DFT results

## silicon substituting for aluminum together with added hydrogen near the amorphous Al2O3/amorphous InGaZnO4 interface, 0.9 Å into the a-Al2O3 from interface 1
HISS results
remark: one site in one model; a metastable level in HSE06; the passivant doesn't stay bonded at the defect; the same calculation in HSE06 missed its lab check
trap energy E_T − E_V for the +1/0 transition, with respect to the a-InGaZnO4 valence band: 2.02 eV

## substitutional Ga on the Si site near the a-SiO2/a-InGaZnO4 interface, model 2, 2.8 Å from interface 1 in a-SiO2, coordinated by 4 O
HISS results
remark: one site in one model; a metastable level in HSE06; the same calculation in HSE06 missed its lab check
trap energy E_T − E_V for the 0/-1 transition, with respect to the a-InGaZnO4 valence band: 1.05 eV